DFT results

HCHO(a) → CH2(a) + O(a) on the Mo(110) surface with a preadsorbed oxygen density of 10.7 atoms/nm², 1.12 nm² cell
functional: harmonic transition-state theory on RPBE//rev-vdW-DF2
remark: the layer has a lower arrangement that the search missed; any barrier to entering the layer is left out
log10 of the reactive sticking probability at 300 °C, assuming no blocking by the layer: -3.0

the reaction Ir(EtCp)(chd)* → Ir(cyclo[C(CH2CH2)CHCHCHCH])(chd)* + H* on Ir(100), chd: 1,3-cyclohexadiene
functional: harmonic transition-state theory on RPBE//rev-vdW-DF2
log10 of the reaction probability per incident gas molecule at 300 °C: -14.9

the reaction Cu(Me-amd)* → Cu(CH3NC(CH3)NCH2)* + H* on Al-terminated θ-CuAl2(001) precovered with 2.2 Me-amd per nm², 1.83 nm² cell, Me-amd: N,N'-dimethylacetamidinate
functional: harmonic transition-state theory on r2SCAN+rVV10//rev-vdW-DF2
remark: the same calculation in rev-vdW-DF2 missed its lab check on clean surfaces' barriers; the layer has a lower arrangement that the search missed; the surface itself rearranges; the layer rearranges into a higher form than its reference, and a lower one may exist; any barrier to entering the layer is left out; may be too fast, as any rise to the separated fragments isn't counted
log10 of the reactive sticking probability at 300 °C, assuming no blocking by the layer: 0.0

the reaction CH3CH(CH3)OH* → CH3CH(CH2)OH* + H* on Ru(0001) precovered with 1.9 (MeCp) per nm², 1.59 nm² cell
functional: harmonic transition-state theory on optB88-vdW//rev-vdW-DF2
remark: the same calculation in rev-vdW-DF2 missed its lab check on clean surfaces' barriers; any barrier to entering the layer is left out; may be too fast, as any rise to the separated fragments isn't counted
log10 of the reactive sticking probability at 300 °C, assuming no blocking by the layer: -3.4

the reaction HCHO* → CH2* + O* on Rh(111) precovered with 3.0 PF3 per nm², 1.01 nm² cell
functional: harmonic transition-state theory on rev-vdW-DF2
remark: this method missed its lab check on clean surfaces' barriers; any barrier to entering the layer is left out
log10 of the reactive sticking probability at 300 °C, assuming no blocking by the layer: -3.5

SiH3N(CH3)2* → SiH2N(CH3)2* + H* step on CoSi2(111) with Si termination and 4.0 Cp per nm² preadsorbed, 1.49 nm² cell
functional: harmonic transition-state theory on r2SCAN+rVV10//rev-vdW-DF2
remark: the same calculation in rev-vdW-DF2 missed its lab check on clean surfaces' barriers; the layer has a lower arrangement that the search missed; the saddle has no imaginary mode on a rigid slab; the layer rearranges into a higher form than its reference, and a lower one may exist; may be too fast, as any rise to the separated fragments isn't counted
log10 of the reactive sticking probability at 300 °C, assuming no blocking by the layer: -10.8

the reaction SiHCl3* → SiCl3* + H* on Ni/Si-terminated NiSi(111) precovered with 1.9 (EtCp) per nm², 1.54 nm² cell
functional: harmonic transition-state theory on RPBE//rev-vdW-DF2
remark: any barrier to entering the layer is left out; the saddle is mainly another motion than the bond's breaking; may be too fast, as any rise to the separated fragments isn't counted
log10 of the reactive sticking probability at 300 °C, assuming no blocking by the layer: -10.0

SiH3Cl* → SiH2Cl* + H* step on a CoSi(100) slab with Co/Si termination and 3.2 Me-amd per nm² already adsorbed, 1.56 nm² cell, Me-amd: N,N'-dimethylacetamidinate
functional: harmonic transition-state theory on rev-vdW-DF2
remark: this method missed its lab check on clean surfaces' barriers; the layer has a lower arrangement that the search missed; the surface itself rearranges; the layer rearranges into a higher form than its reference, and a lower one may exist
log10 of the reactive sticking probability at 300 °C, assuming no blocking by the layer: -0.7

reaction RhCl(CO)2* → RhCl(CO)* + CO* on Si-terminated MnP-type RhSi(011) (axes b < a < c) precovered with 12.6 H per nm², 1.58 nm² cell
functional: harmonic transition-state theory on r2SCAN+rVV10//rev-vdW-DF2
remark: the same calculation in rev-vdW-DF2 missed its lab check on clean surfaces' barriers; the barrier may be too high, as the path starts above the reactants' lowest state; the saddle has no imaginary mode on a rigid slab; the layer rearranges into a higher form than its reference, and a lower one may exist; may be too fast, as any rise to the separated fragments isn't counted
log10 of the reactive sticking probability at 300 °C, assuming no blocking by the layer: 0.0

Si3H8(ads) → SiH3SiH2SiH2(ads) + H(ads) over O-precovered (12.3 per nm²) Ru/Si-terminated RuSi(110) of the CsCl type, 0.97 nm² cell
functional: harmonic transition-state theory on rev-vdW-DF2
remark: this method missed its lab check on clean surfaces' barriers; the layer has a lower arrangement that the search missed; the surface itself rearranges; counts from the reactant's rearranged layer; the search may have missed a lower arrangement of the layer; may include a further rebuilding of the surface; any barrier to entering the layer is left out
log10 of the reactive sticking probability at 300 °C, assuming no blocking by the layer: -6.2

reaction Ni(PF3)4* → Ni(PF3)3* + PF3* on Al/Ni-terminated NiAl(110) precovered with 4.9 Al(CH3) per nm², 1.64 nm² cell
functional: harmonic transition-state theory on r2SCAN+rVV10//rev-vdW-DF2
remark: the same calculation in rev-vdW-DF2 missed its lab check on clean surfaces' barriers; any barrier to entering the layer is left out; only an estimate, as no saddle converged
log10 of the reactive sticking probability at 300 °C, assuming no blocking by the layer: -4.6

the reaction SiH2Cl2* → SiHCl2* + H* on Si-terminated NbSi2(10-12) precovered with 16.3 F per nm², 1.53 nm² cell
functional: harmonic transition-state theory on optB88-vdW//rev-vdW-DF2
remark: the same calculation in rev-vdW-DF2 missed its lab check on clean surfaces' barriers; the layer has a lower arrangement that the search missed; the surface itself rearranges; counts from the reactant's rearranged layer; may include a further rebuilding of the surface; no saddle, and the path may rise further
log10 of the reactive sticking probability at 300 °C, assuming no blocking by the layer: -10.8

WOF4* dissociation into WOF3* and F* on the Si-terminated (112) surface of tetragonal WSi2 with 5.6 preadsorbed I atoms per nm², 1.24 nm² cell
functional: harmonic transition-state theory on r2SCAN+rVV10//rev-vdW-DF2
remark: the same calculation in rev-vdW-DF2 missed its lab check on clean surfaces' barriers; the layer has a lower arrangement that the search missed; the surface itself rearranges; the layer rearranges into a higher form than its reference, and a lower one may exist; may include a further rebuilding of the surface; may be too fast, as any rise to the separated fragments isn't counted
log10 of the reactive sticking probability at 300 °C, assuming no blocking by the layer: -9.0

the reaction Si3H8* → SiH3SiH2SiH2* + H* on Si-terminated C54-TiSi2(111) precovered with 10.3 CH3 per nm², 1.36 nm² cell
functional: harmonic transition-state theory on r2SCAN+rVV10//rev-vdW-DF2
remark: the same calculation in rev-vdW-DF2 missed its lab check on clean surfaces' barriers; the layer has a lower arrangement that the search missed; the surface itself rearranges; the layer rearranges into a lower form than its reference; may include a further rebuilding of the surface; the barrier may be too low, as DFT didn't follow the whole path
log10 of the reactive sticking probability at 300 °C, assuming no blocking by the layer: -16.0